When cubic CuAuLaCa (#216) is calculated with DFT (PBEsol), the incompressibility is 63 GPa.
We ran r2SCAN meta-GGA on orthorhombic AlNi₆Ti₅ (#71) (constrained to the Ti₅Ru₆Al lattice) and found that its incompressibility is 115 GPa.
When PtCdIn (P4/nmm) is calculated with PET-OMat-S (machine-learned potential), the incompressibility is 83 GPa.
When tetragonal FeMn₄Hf₅ (#123) is calculated with DFT-LDA (remark: doubtful), the incompressibility is 194 GPa.